Q: What does PBEsol+DMFT give for WPd2Ag [P4/mmm, No. 123] (under biaxial strain of +0.75% in the (001) plane)?
A: The largest long-lived d-shell local moment in the paramagnetic state is 0.015 μB, the instantaneous d-shell moment (maximum over sites) is 0.760 μB and the quasiparticle mass enhancement is 1.017.

Q: What does PBEsol+DMFT give for Pd5Co [P4/mmm, No. 123] (fixed Rh5Co cell)?
A: The largest long-lived d-shell local moment in the paramagnetic state is 1.764 μB and the instantaneous d-shell moment (maximum over sites) is 1.970 μB.

Task: estimate the PBEsol+DMFT result for V4SnN2Se [P-6m2, No. 187].
Answer: largest long-lived d-shell local moment in the paramagnetic state 0.564 μB, instantaneous d-shell moment (maximum over sites) 1.882 μB and quasiparticle mass enhancement 1.622

Task: estimate the PBEsol+DMFT result for MoN (molybdenum mononitride) [P6_3/mmc, No. 194].
Answer: largest long-lived d-shell local moment in the paramagnetic state 0.078 μB, instantaneous d-shell moment (maximum over sites) 1.668 μB and quasiparticle mass enhancement 1.111

Task: estimate the PBEsol+DMFT result for Ba2NiSbO6 [Fm-3m].
Answer: largest long-lived d-shell local moment in the paramagnetic state 0.713 μB, instantaneous d-shell moment (maximum over sites) 1.413 μB and quasiparticle mass enhancement 2.534

Task: estimate the PBEsol+DMFT result for HfRh2Cu [Fm-3m].
Answer: largest long-lived d-shell local moment in the paramagnetic state 0.068 μB, instantaneous d-shell moment (maximum over sites) 1.169 μB and quasiparticle mass enhancement 1.078

Q: What does PBEsol+DMFT give for NiAuIn [F-43m, No. 216]?
A: The largest long-lived d-shell local moment in the paramagnetic state is 0.081 μB, the instantaneous d-shell moment (maximum over sites) is 0.959 μB and the quasiparticle mass enhancement is 1.293.

Q: What does PBEsol+DMFT give for Nb4Cu3 [P6/mmm, No. 191]?
A: The largest long-lived d-shell local moment in the paramagnetic state is 0.129 μB, the instantaneous d-shell moment (maximum over sites) is 1.775 μB and the quasiparticle mass enhancement is 1.109.

Task: estimate the PBEsol+DMFT result for Ti4ZnCoN2 [Amm2, No. 38].
Answer: largest long-lived d-shell local moment in the paramagnetic state 0.212 μB, instantaneous d-shell moment (maximum over sites) 1.611 μB and quasiparticle mass enhancement 1.272

Q: What does PBEsol+DMFT give for marcasite-type iron diselenide [Pnnm, No. 58]?
A: The largest long-lived d-shell local moment in the paramagnetic state is 0.066 μB and the instantaneous d-shell moment (maximum over sites) is 1.505 μB.

Task: estimate the PBEsol+DMFT result for HfMo2Si2C5 [R3m, No. 160].
Answer: largest long-lived d-shell local moment in the paramagnetic state 0.228 μB, instantaneous d-shell moment (maximum over sites) 1.767 μB and quasiparticle mass enhancement 1.173

Q: What does PBEsol+DMFT give for TiTaZnC [R3m, No. 160]?
A: The largest long-lived d-shell local moment in the paramagnetic state is 0.127 μB, the instantaneous d-shell moment (maximum over sites) is 1.584 μB and the quasiparticle mass enhancement is 1.075.